Calculations on a substitutional Ce impurity at the In site in zincblende indium phosphide (space group F$\bar{4}$3m) with r2SCAN+rVV10 yield a Bader charge of the Ce atom (defect charge +1) of 1.73 e and a Bader charge of the Ce atom (defect charge 0) of 1.65 e.